Relaxed structures from a DFT study of a Si vacancy near the interface of nitrided SiO2 on the polar faces of 4H-SiC

They can include metastable forms and reference structures, such as a clean host or a free molecule. Learned potentials proposed many of the starting structures, and made any amorphous part.

A periodic cell (C83H3N13O62Si121, charge -1, net moment 3 μB), relaxed in r2SCAN:
282
Lattice="11.0972 0 0 -0.4268 11.089 0 -0.4669 -0.38 26.8402" pbc="T T T"
C 7.985 0.705 0.541
C 2.026 2.063 0.714
C 3.286 7.291 0.694
C 0.207 7.951 0.685
C 10.128 2.943 0.797
C 6.339 6.519 0.758
N 5.004 1.381 0.921
C 1.215 5.063 0.863
N 8.373 8.788 0.886
N 5.405 9.568 0.864
N 2.449 10.252 0.938
N 10.542 10.973 0.895
N 7.093 3.612 0.971
N 4.193 4.289 0.972
N 9.249 5.828 1.006
Si 9.727 1.138 1.309
Si 5.026 7.856 1.285
Si 1.994 8.553 1.332
Si 10.044 9.291 1.297
Si 7.103 10.009 1.257
Si 1.576 0.327 1.361
Si 6.68 1.906 1.352
Si 3.758 2.593 1.364
Si 0.763 3.337 1.427
Si 8.775 4.14 1.435
Si 5.841 4.781 1.441
Si 2.944 5.519 1.43
Si 8.047 7.079 1.409
Si 4.139 10.761 1.362
Si -0.159 6.253 1.468
C 1.577 0.381 3.245
C 9.681 1.137 3.209
C 6.709 1.86 3.241
C 4.993 7.776 3.199
C 1.993 8.499 3.226
C 10.123 9.241 3.207
C 7.128 10.032 3.184
C 4.143 10.736 3.245
C 3.713 2.596 3.256
C 0.745 3.339 3.289
C 8.83 4.092 3.3
C 5.855 4.832 3.304
C 2.882 5.567 3.294
C -0.12 6.291 3.316
C 7.979 7.06 3.281
Si 8.836 10.49 3.848
Si 6.277 0.144 3.881
Si 3.289 0.874 3.888
Si 0.298 1.609 3.881
Si 8.406 2.357 3.893
Si 5.426 3.093 3.904
Si 2.454 3.833 3.916
Si 10.546 4.565 3.926
Si 7.556 5.332 3.93
Si 4.582 6.066 3.913
Si 1.59 6.789 3.912
Si 9.689 7.54 3.91
Si 6.699 8.301 3.866
Si 3.71 9.009 3.866
Si 0.721 9.739 3.869
C 6.277 0.142 5.779
C 3.293 0.878 5.773
C 0.298 1.612 5.763
C 8.411 2.355 5.782
C 5.433 3.097 5.79
C 2.448 3.838 5.796
C 10.548 4.572 5.802
C 7.556 5.328 5.808
C 4.579 6.067 5.798
C 1.587 6.792 5.798
C 9.688 7.537 5.794
C 6.694 8.286 5.771
C 3.711 9.008 5.77
C 0.725 9.736 5.758
C 8.835 10.483 5.752
Si 1.581 0.374 6.372
Si 9.691 1.115 6.394
Si 6.707 1.863 6.425
Si 3.728 2.603 6.414
Si 0.735 3.336 6.409
Si 8.834 4.087 6.415
Si 5.85 4.827 6.433
Si 2.874 5.567 6.427
Si -0.126 6.305 6.421
Si 7.978 7.055 6.428
Si 4.993 7.789 6.425
Si 2.006 8.517 6.42
Si 10.118 9.26 6.41
Si 7.127 10.002 6.413
Si 4.141 10.735 6.412
C 1.585 0.368 8.227
C 9.694 1.11 8.268
C 6.709 1.865 8.312
C 3.732 2.606 8.29
C 0.737 3.335 8.283
C 8.83 4.092 8.284
C 5.845 4.826 8.319
C 2.874 5.568 8.304
C -0.129 6.307 8.296
C 7.981 7.053 8.318
C 4.989 7.786 8.313
C 2.003 8.518 8.311
C 10.121 9.263 8.298
C 7.124 10 8.304
C 4.138 10.736 8.303
Si -0.099 -0.098 8.912
Si 7.997 0.632 8.945
Si 2.03 2.066 8.87
Si 10.099 2.841 8.879
Si 7.133 3.597 8.948
Si 1.163 5.082 8.912
Si 9.268 5.81 8.944
Si 2.418 10.252 8.932
Si 4.998 1.371 8.952
Si 4.137 4.327 8.963
Si 6.269 6.556 8.957
Si 3.282 7.293 8.967
Si 0.293 8.025 8.958
Si 8.417 8.786 8.951
Si 5.41 9.507 8.959
C 1.999 1.869 10.742
C 10.092 2.843 10.725
C 0.096 -0.039 10.825
C 8.038 0.634 10.835
C 5.007 1.375 10.843
C 7.142 3.604 10.837
C 1.167 5.05 10.775
C 9.271 5.808 10.838
C 6.269 6.559 10.849
C 8.439 8.821 10.842
C 4.115 4.307 10.867
C 3.257 7.315 10.87
C 0.28 8.008 10.859
C 5.371 9.514 10.858
C 2.275 10.379 10.857
C 1.591 0.388 11.079
Si 0.743 3.245 11.204
Si 9.792 1.15 11.465
Si 6.724 1.874 11.456
Si 3.67 2.543 11.501
Si 8.873 4.069 11.455
Si 5.854 4.818 11.492
Si 2.834 5.552 11.505
Si -0.116 6.264 11.501
Si 8.003 7.07 11.451
Si 4.973 7.773 11.508
Si 1.945 8.563 11.515
Si 10.184 9.323 11.499
Si 7.113 10.021 11.47
Si 4.069 10.772 11.495
C 0.766 3.245 12.933
C 9.75 1.175 13.338
C 6.695 1.888 13.319
C 8.009 7.072 13.312
C 3.686 2.597 13.404
C 8.917 4.057 13.369
C 5.908 4.835 13.399
C 2.831 5.515 13.429
C -0.123 6.254 13.434
C 4.969 7.737 13.424
C 1.958 8.5 13.394
C 10.145 9.337 13.403
C 7.107 10.022 13.352
C 4.092 10.736 13.381
Si 8.435 2.354 13.922
Si 2.23 3.745 13.917
Si -0.342 4.372 13.912
Si 7.669 5.338 13.926
Si 3.67 8.998 13.944
Si 8.824 10.569 13.949
Si 6.23 0.172 13.951
Si 5.419 3.119 13.988
Si 9.703 7.604 13.956
Si 6.702 8.277 13.976
Si 3.176 0.876 14.12
Si 0.456 1.791 14.114
Si 4.555 5.974 14.054
Si 1.564 6.741 14.082
Si 0.76 9.85 14.177
C 0.768 3.461 15.249
O 7.935 5.465 15.548
H 6.717 8.264 15.458
O 8.404 2.192 15.568
O 3.494 8.914 15.575
O 8.559 10.733 15.59
N 6.309 0.416 15.7
O 3.645 0.978 15.731
O 4.554 5.691 15.701
N 9.527 7.775 15.68
N 5.39 3.113 15.757
N 1.619 6.774 15.875
N 0.762 9.402 15.918
Si 7.935 0.755 16.188
Si 5.078 1.477 16.313
H 0.769 3.5 16.338
Si 2.149 8.402 16.323
Si 8.975 6.331 16.433
Si 5.011 4.5 16.726
O 10.323 5.439 16.745
Si -0.608 8.753 16.74
Si 0.599 6.232 17.185
O 6.114 5.174 17.726
O 7.934 0.865 17.774
O 3.912 3.936 17.831
O 8.203 6.799 17.751
O 0.022 7.651 17.774
O 2.637 8.334 17.85
O 4.976 1.55 17.944
O 9.741 9.659 17.864
Si 6.864 6.357 18.52
O 1.157 5.626 18.617
Si 4.011 2.595 18.749
O 5.936 7.676 18.703
O 0.278 0.643 18.833
O 2.54 1.958 18.948
Si 10.002 10.467 19.228
Si 7.623 0.392 19.272
O 6.033 10.342 19.336
O 2.059 10.384 19.334
Si 2.477 8.823 19.362
Si 1.735 0.716 19.543
O 9.004 -0.22 19.813
Si 5.533 8.842 19.751
O 7.431 5.819 19.934
Si 0.681 6.363 20.019
O 3.947 8.793 20.033
O 7.396 1.739 20.139
O 10.138 6.215 20.127
O 1.44 7.818 20.116
O 4.602 2.833 20.232
O -0.386 9.802 20.572
Si 8.797 5.524 20.747
O 8.917 3.895 20.866
O 6.239 8.446 21.148
O 1.45 0.841 21.153
Si 7.908 2.711 21.338
O 1.183 5.634 21.391
Si 5.118 2.623 21.74
Si 0.216 10.674 21.822
O 6.54 3.387 21.911
O 5.427 1.077 22.148
O 8.563 6.137 22.218
O 7.609 10.418 22.172
O 8.64 1.839 22.498
Si 6.609 9.204 22.506
O 10.538 0.073 22.766
O 3.983 3.121 22.765
O 1.257 9.903 22.802
Si 8.979 0.335 22.999
Si 1.287 5.779 22.99
O 5.31 9.813 23.245
O 2.34 6.921 23.439
Si 5.278 0.241 23.526
Si 7.723 6.606 23.492
O 7.327 8.159 23.465
O 1.826 4.375 23.558
O 6.391 5.7 23.667
O -0.104 6.129 23.729
O 3.719 0.225 23.871
Si 3.18 3.665 24.044
Si 2.033 10.358 24.156
O 8.634 0.02 24.57
O 4.584 7.319 24.685
O 6.144 0.869 24.766
O 4.194 4.684 24.789
Si 5.292 5.864 24.83
O 8.631 6.528 24.808
Si 2.986 7.522 24.784
O 2.57 9.058 24.928
O 1.504 0.132 25.124
O 2.646 2.534 25.071
Si 10.123 6.051 25.092
O -0.057 2.159 25.207
O 8.267 2.373 25.346
Si 7.603 0.868 25.508
O 9.983 4.469 25.458
Si 1.42 1.653 25.682
Si 9.732 2.912 25.821
O 2.527 6.702 26.116
O -0.291 7.148 26.114
O 6.128 5.872 26.207
H 0.794 4.691 26.613

A periodic cell (C83H3N13O62Si121, charge -1, net moment 3 μB), relaxed in r2SCAN:
282
Lattice="11.0972 0 0 -0.4268 11.089 0 -0.4669 -0.38 26.8402" pbc="T T T"
C 7.976 0.721 0.554
C 2.014 2.082 0.723
C 3.277 7.313 0.71
C 0.197 7.974 0.698
C 10.115 2.964 0.805
C 6.329 6.539 0.769
N 4.992 1.406 0.933
C 1.204 5.081 0.872
N 8.361 8.816 0.903
N 5.39 9.59 0.876
N 10.533 10.996 0.911
N 7.076 3.629 0.977
N 4.177 4.31 0.984
N 9.239 5.849 1.01
N 2.438 10.276 0.954
Si 9.715 1.165 1.321
Si 5.014 7.88 1.293
Si 1.984 8.577 1.348
Si 10.035 9.315 1.311
Si 7.085 10.04 1.272
Si 1.564 0.35 1.381
Si 6.672 1.919 1.371
Si 3.744 2.612 1.375
Si 0.749 3.357 1.433
Si 8.762 4.154 1.44
Si 5.828 4.8 1.449
Si 2.93 5.543 1.441
Si 8.039 7.104 1.415
Si 4.132 10.786 1.384
Si -0.169 6.274 1.477
C 9.671 1.159 3.227
C 4.981 7.803 3.212
C 1.98 8.53 3.248
C 10.118 9.269 3.225
C 7.117 10.058 3.203
C 1.569 0.409 3.267
C 6.695 1.883 3.264
C 3.7 2.617 3.272
C 0.733 3.361 3.301
C 8.816 4.112 3.304
C 5.842 4.853 3.314
C 2.868 5.594 3.307
C -0.132 6.322 3.324
C 7.967 7.084 3.287
C 4.129 10.763 3.272
Si 6.263 0.167 3.889
Si 3.276 0.898 3.912
Si 0.289 1.628 3.893
Si 8.396 2.378 3.894
Si 5.412 3.115 3.918
Si 2.446 3.857 3.919
Si 10.529 4.597 3.911
Si 7.546 5.354 3.923
Si 4.574 6.09 3.91
Si 1.579 6.82 3.912
Si 9.678 7.571 3.911
Si 6.693 8.325 3.868
Si 3.698 9.038 3.877
Si 0.714 9.777 3.897
Si 8.83 10.512 3.86
C 6.267 0.159 5.803
C 3.285 0.908 5.818
C 0.297 1.641 5.788
C 8.411 2.37 5.798
C 5.418 3.116 5.817
C 2.443 3.868 5.803
C 10.533 4.611 5.783
C 7.551 5.352 5.805
C 4.579 6.093 5.798
C 1.585 6.83 5.809
C 9.685 7.577 5.802
C 6.692 8.309 5.778
C 3.708 9.033 5.792
C 0.728 9.786 5.811
C 8.834 10.506 5.77
Si 1.579 0.43 6.445
Si 9.694 1.128 6.408
Si 6.701 1.88 6.426
Si 0.718 3.382 6.375
Si 8.826 4.111 6.396
Si 5.848 4.851 6.424
Si 2.875 5.598 6.412
Si -0.135 6.34 6.4
Si 7.977 7.078 6.418
Si 4.994 7.811 6.421
Si 2.004 8.554 6.443
Si 10.117 9.296 6.433
Si 7.125 10.021 6.414
Si 4.128 10.756 6.438
Si 3.703 2.632 6.45
C 0.68 3.423 8.222
C 9.702 1.112 8.301
C 6.697 1.876 8.319
C 8.81 4.113 8.27
C 5.846 4.847 8.315
C 2.879 5.601 8.292
C -0.144 6.351 8.278
C 7.983 7.069 8.315
C 4.993 7.802 8.319
C 10.125 9.301 8.341
C 7.121 10.011 8.315
C 1.583 0.461 8.36
C 3.69 2.642 8.362
C 1.999 8.563 8.353
C 4.114 10.75 8.352
Si 10.073 2.865 8.842
Si 7.994 0.639 8.941
Si 7.124 3.608 8.93
Si 1.154 5.146 8.855
Si 9.267 5.822 8.921
Si 6.276 6.569 8.946
Si 8.415 8.794 8.948
Si -0.073 -0.079 9.005
Si 4.983 1.388 8.958
Si 1.93 2.228 8.988
Si 4.146 4.365 8.957
Si 3.287 7.316 8.959
Si 0.289 8.046 8.96
Si 5.41 9.517 8.957
Si 2.386 10.3 9.021
C 10.112 2.817 10.688
C 1.195 5.095 10.714
C 8.052 0.61 10.837
C 5.03 1.351 10.845
C 7.157 3.587 10.825
C 9.289 5.786 10.823
C 6.298 6.552 10.846
C 8.428 8.779 10.845
Si 0.834 3.255 10.944
C 4.186 4.358 10.862
C 3.292 7.281 10.866
C 0.287 7.992 10.87
C 5.389 9.492 10.859
C 0.091 -0.119 10.966
C 2.283 10.305 10.98
Si 9.796 1.12 11.444
Si 6.749 1.855 11.444
Si 8.896 4.038 11.407
Si 8.016 7.036 11.436
Si 3.801 2.62 11.487
Si 5.902 4.821 11.482
Si 2.861 5.539 11.476
Si -0.095 6.24 11.465
Si 4.999 7.748 11.497
Si 1.98 8.476 11.51
Si 10.145 9.252 11.505
Si 7.124 9.992 11.461
Si 4.101 10.734 11.485
C 1.512 -0.051 11.687
C 0.889 3.179 12.7
C 1.621 0.275 13.291
C 9.768 1.121 13.333
C 6.733 1.845 13.313
C 8.959 3.996 13.321
C 8.03 7.013 13.305
C 3.76 2.564 13.379
C 5.951 4.793 13.4
C 2.863 5.451 13.415
C -0.082 6.177 13.418
C 4.998 7.684 13.424
C 1.995 8.416 13.39
C 10.129 9.248 13.409
C 7.135 9.971 13.35
C 4.17 10.666 13.36
Si 0.432 1.734 13.754
Si 2.279 3.663 13.816
Si -0.289 4.276 13.753
Si 6.283 0.123 13.945
Si 3.352 0.827 13.937
Si 8.459 2.315 13.916
Si 7.717 5.279 13.914
Si 3.71 8.936 13.937
Si 5.477 3.085 13.996
Si 9.71 7.511 13.957
Si 6.731 8.22 13.977
Si 8.831 10.507 13.955
Si 4.589 5.919 14.052
Si 1.602 6.664 14.082
Si 0.74 9.663 14.059
C 0.792 3.203 15.044
O 8.004 5.378 15.534
H 6.749 8.213 15.459
O 3.61 0.924 15.584
O 8.414 2.163 15.561
O 3.516 8.902 15.565
O 8.557 10.71 15.589
N 6.301 0.38 15.691
O 4.574 5.643 15.697
N 9.549 7.702 15.673
N 5.391 3.061 15.762
N 0.759 9.387 15.822
N 1.66 6.746 15.87
H 0.727 3.196 16.129
Si 7.926 0.734 16.19
Si 5.029 1.418 16.271
Si 2.157 8.395 16.292
Si 9.032 6.245 16.433
Si 5.027 4.457 16.732
O 10.405 5.375 16.718
Si -0.597 8.722 16.7
Si 0.645 6.209 17.191
O 6.131 5.143 17.721
O 8.253 6.707 17.746
O 0.054 7.636 17.732
O 7.918 0.858 17.771
O 3.922 3.899 17.828
O 2.603 8.393 17.825
O 9.774 9.632 17.829
O 4.857 1.46 17.889
Si 6.893 6.322 18.517
O 1.186 5.625 18.631
Si 3.981 2.551 18.741
O 5.988 7.662 18.677
O 0.275 0.608 18.814
O 2.489 1.972 18.956
Si 10.009 10.425 19.214
Si 7.624 0.364 19.27
O 6.021 10.328 19.311
Si 2.477 8.833 19.358
O 2.082 10.402 19.375
Si 1.712 0.713 19.562
Si 5.548 8.819 19.73
O 8.569 10.797 19.774
O 7.439 5.803 19.94
Si 0.689 6.36 20.035
O 3.959 8.747 19.985
O 7.423 1.711 20.136
O 10.145 6.2 20.117
O 1.437 7.823 20.096
O 4.614 2.759 20.205
O -0.381 9.784 20.566
Si 8.807 5.509 20.758
O 8.923 3.879 20.861
O 6.237 8.442 21.134
O 1.401 0.849 21.159
Si 7.91 2.698 21.338
O 1.187 5.649 21.406
Si 5.113 2.603 21.734
Si 0.197 10.662 21.832
O 6.532 3.38 21.876
O 5.437 1.068 22.156
O 8.57 6.123 22.223
O 7.585 10.428 22.158
O 8.637 1.835 22.503
Si 6.6 9.203 22.499
O 3.971 3.121 22.738
O 10.509 0.041 22.765
O 1.253 9.908 22.803
Si 8.956 0.327 23.012
Si 1.283 5.788 23.012
O 5.3 9.803 23.241
O 2.33 6.935 23.449
O 7.336 8.158 23.441
Si 5.277 0.234 23.538
Si 7.726 6.604 23.497
O 1.829 4.379 23.553
O 6.393 5.702 23.671
O -0.11 6.132 23.741
O 3.713 0.23 23.857
Si 3.18 3.66 24.038
Si 2.028 10.368 24.163
O 8.61 0.008 24.575
O 4.579 7.318 24.668
O 6.139 0.863 24.774
O 4.201 4.677 24.771
Si 5.289 5.867 24.834
O 8.629 6.542 24.812
Si 2.985 7.533 24.796
O 2.574 9.071 24.929
O 1.496 0.145 25.121
O 2.641 2.531 25.059
Si 10.119 6.061 25.112
O -0.064 2.166 25.207
O 8.266 2.369 25.342
Si 7.596 0.869 25.53
O 9.972 4.476 25.458
Si 1.412 1.664 25.693
Si 9.726 2.919 25.832
O 2.524 6.719 26.125
O -0.299 7.166 26.122
O 6.112 5.888 26.213
H 0.787 4.708 26.622

A periodic cell (C83H3N13O62Si121, charge +2), relaxed in HSE06:
282
Lattice="11.0972 0 0 -0.4268 11.089 0 -0.4669 -0.38 26.8402" pbc="T T T"
C 7.989 0.717 0.57
C 2.033 2.079 0.735
C 3.286 7.31 0.71
C 0.203 7.964 0.697
C 10.13 2.955 0.824
C 6.337 6.533 0.767
C 1.214 5.078 0.893
N 8.374 8.808 0.924
N 5.405 9.588 0.905
N 10.546 10.99 0.933
N 5.008 1.396 0.963
N 7.095 3.624 1.006
N 4.193 4.303 1.009
N 9.247 5.841 1.042
N 2.451 10.27 0.978
Si 9.73 1.153 1.327
Si 5.026 7.873 1.298
Si 1.99 8.571 1.348
Si 10.048 9.308 1.315
Si 7.104 10.029 1.277
Si 1.579 0.346 1.379
Si 6.684 1.919 1.373
Si 3.759 2.607 1.383
Si 0.766 3.349 1.44
Si 8.776 4.152 1.449
Si 2.945 5.537 1.444
Si 8.046 7.096 1.419
Si 4.139 10.778 1.388
Si 5.842 4.795 1.456
Si -0.161 6.269 1.483
C 9.684 1.152 3.239
C 4.992 7.796 3.22
C 10.129 9.263 3.237
C 7.128 10.051 3.214
C 1.579 0.403 3.278
C 6.71 1.875 3.275
C 3.713 2.612 3.287
C 0.746 3.355 3.314
C 8.83 4.105 3.322
C 5.855 4.847 3.328
C 2.881 5.589 3.317
C -0.121 6.313 3.34
C 7.978 7.079 3.3
C 1.989 8.524 3.256
C 4.139 10.755 3.282
Si 6.273 0.159 3.897
Si 3.286 0.893 3.91
Si 0.299 1.626 3.895
Si 8.409 2.369 3.904
Si 5.425 3.109 3.914
Si 2.455 3.853 3.919
Si 10.545 4.585 3.922
Si 7.557 5.35 3.928
Si 4.584 6.086 3.911
Si 1.59 6.814 3.917
Si 9.688 7.565 3.913
Si 6.697 8.319 3.869
Si 3.708 9.027 3.876
Si 0.723 9.768 3.893
Si 8.837 10.507 3.859
C 6.267 0.154 5.811
C 3.289 0.902 5.819
C 0.299 1.636 5.798
C 8.416 2.363 5.809
C 5.428 3.113 5.817
C 2.447 3.864 5.811
C 10.542 4.6 5.804
C 7.559 5.347 5.813
C 4.583 6.088 5.803
C 1.587 6.825 5.816
C 9.688 7.571 5.808
C 6.694 8.303 5.783
C 3.708 9.027 5.795
C 0.73 9.78 5.814
C 8.835 10.499 5.774
Si 1.584 0.422 6.421
Si 9.697 1.119 6.403
Si 6.706 1.875 6.418
Si 3.716 2.629 6.421
Si 0.73 3.372 6.379
Si 8.831 4.105 6.395
Si 5.855 4.848 6.413
Si 2.88 5.596 6.402
Si -0.132 6.335 6.396
Si 7.98 7.074 6.413
Si 4.996 7.806 6.414
Si 2.006 8.547 6.432
Si 10.119 9.289 6.422
Si 7.126 10.015 6.408
Si 4.129 10.746 6.426
C 9.711 1.1 8.307
C 6.706 1.871 8.318
C 3.718 2.642 8.337
C 0.704 3.407 8.262
C 8.821 4.104 8.274
C 5.856 4.846 8.31
C 2.885 5.601 8.29
C -0.14 6.344 8.277
C 7.989 7.067 8.316
C 4.995 7.799 8.315
C 10.131 9.294 8.337
C 7.123 10.007 8.312
C 1.594 0.458 8.35
C 1.998 8.556 8.351
C 4.112 10.743 8.356
Si 10.078 2.852 8.833
Si 1.163 5.154 8.849
Si 7.997 0.632 8.93
Si 4.994 1.383 8.924
Si 1.99 2.209 8.928
Si 7.131 3.605 8.918
Si 4.157 4.371 8.925
Si 9.27 5.818 8.915
Si 6.281 6.569 8.933
Si 3.293 7.316 8.944
Si 0.287 8.037 8.947
Si 8.417 8.792 8.935
Si 5.414 9.511 8.945
Si -0.062 -0.093 8.977
Si 2.381 10.286 8.991
C 10.129 2.804 10.678
C 1.194 5.122 10.709
C 8.045 0.612 10.829
C 4.984 1.354 10.819
C 7.157 3.585 10.815
C 4.165 4.362 10.838
C 9.286 5.784 10.819
C 6.291 6.555 10.834
C 8.429 8.793 10.834
C 5.382 9.497 10.846
C 3.289 7.3 10.857
C 0.278 7.994 10.861
C 0.147 -0.097 10.966
Si 0.805 3.325 10.964
C 2.241 10.352 10.974
Si 6.751 1.862 11.434
Si 8.895 4.039 11.407
Si 8.014 7.037 11.431
Si 9.785 1.121 11.456
Si 3.89 2.67 11.483
Si 5.914 4.831 11.478
Si 2.851 5.56 11.485
Si -0.111 6.245 11.473
Si 4.999 7.753 11.497
Si 1.958 8.445 11.514
Si 10.133 9.226 11.511
Si 7.116 9.994 11.458
Si 4.101 10.724 11.485
C 1.5 -0.083 11.669
C 0.861 3.2 12.699
C 1.606 0.277 13.19
C 9.75 1.121 13.327
C 6.711 1.845 13.292
C 3.705 2.552 13.308
C 8.946 3.992 13.31
C 8.018 7.016 13.289
C 7.119 9.972 13.335
C 4.163 10.656 13.338
C 5.939 4.793 13.383
C 2.851 5.453 13.407
C -0.094 6.18 13.414
C 4.988 7.682 13.411
C 1.984 8.414 13.37
C 10.112 9.252 13.393
Si 0.402 1.743 13.73
Si 2.251 3.674 13.807
Si -0.313 4.285 13.766
Si 6.271 0.123 13.942
Si 3.347 0.807 13.898
Si 8.436 2.315 13.917
Si 7.712 5.285 13.91
Si 3.703 8.928 13.932
Si 5.47 3.091 13.986
Si 9.691 7.51 13.963
Si 6.72 8.222 13.972
Si 8.803 10.509 13.957
Si 4.578 5.92 14.052
Si 1.589 6.663 14.097
Si 0.718 9.625 14.051
C 0.787 3.18 15.03
H 6.737 8.219 15.449
O 3.578 0.933 15.524
O 8.38 2.161 15.546
O 8.017 5.387 15.51
O 3.493 8.912 15.542
O 8.521 10.718 15.572
N 6.269 0.392 15.666
N 5.329 3.063 15.721
O 4.556 5.636 15.678
N 9.53 7.721 15.66
N 0.748 9.396 15.782
N 1.655 6.759 15.857
H 0.732 3.152 16.115
Si 7.892 0.737 16.195
Si 4.988 1.42 16.253
Si 2.144 8.405 16.293
Si 9.028 6.257 16.433
Si 5.01 4.464 16.737
O 10.409 5.392 16.676
Si -0.61 8.74 16.692
Si 0.638 6.217 17.192
O 6.135 5.148 17.682
O 8.238 6.714 17.727
O 0.054 7.652 17.695
O 7.874 0.858 17.762
O 3.921 3.897 17.825
O 2.584 8.426 17.811
O 9.799 9.667 17.807
O 4.815 1.463 17.853
Si 6.889 6.316 18.52
O 1.176 5.635 18.617
Si 3.964 2.549 18.748
O 5.981 7.646 18.684
O 0.265 0.628 18.82
O 2.474 1.978 18.947
Si 10.012 10.441 19.217
Si 7.606 0.347 19.271
O 6.006 10.314 19.29
Si 2.463 8.844 19.36
O 2.067 10.41 19.37
Si 1.701 0.723 19.571
Si 5.536 8.811 19.73
O 8.552 10.769 19.737
O 7.454 5.778 19.919
Si 0.687 6.356 20.041
O 3.946 8.738 19.965
O 7.425 1.69 20.135
O 10.15 6.178 20.11
O 1.418 7.824 20.068
O 4.614 2.73 20.199
O -0.383 9.808 20.566
O 8.926 3.857 20.848
Si 8.813 5.483 20.753
O 6.218 8.453 21.136
O 1.405 0.858 21.164
Si 7.91 2.684 21.332
O 1.198 5.663 21.41
Si 5.117 2.594 21.733
Si 0.199 10.677 21.838
O 6.532 3.372 21.855
O 5.438 1.067 22.177
O 8.573 6.094 22.217
O 7.608 10.414 22.153
O 8.624 1.829 22.508
Si 6.614 9.2 22.497
O 3.982 3.123 22.736
O 10.516 0.058 22.772
O 1.252 9.923 22.811
Si 8.96 0.325 23.007
Si 1.3 5.778 23.015
O 5.334 9.807 23.264
O 7.354 8.145 23.421
O 1.841 4.366 23.545
Si 7.739 6.595 23.487
O 2.349 6.916 23.467
Si 5.287 0.228 23.552
O 6.406 5.701 23.69
O -0.085 6.118 23.762
O 3.728 0.207 23.886
Si 3.195 3.661 24.03
Si 2.031 10.361 24.17
O 8.613 0.013 24.574
O 4.586 7.317 24.709
O 6.138 0.862 24.799
O 4.207 4.677 24.777
Si 5.296 5.864 24.839
O 8.645 6.54 24.805
Si 2.992 7.528 24.805
O 2.551 9.056 24.943
O 1.515 0.145 25.145
O 2.66 2.541 25.073
Si 10.128 6.059 25.111
O -0.044 2.18 25.239
O 8.279 2.366 25.374
Si 7.602 0.87 25.519
O 9.978 4.484 25.505
Si 1.435 1.667 25.687
Si 9.739 2.922 25.84
O 6.106 5.871 26.235
O 2.538 6.724 26.153
O -0.303 7.153 26.151
H 0.787 4.704 26.643
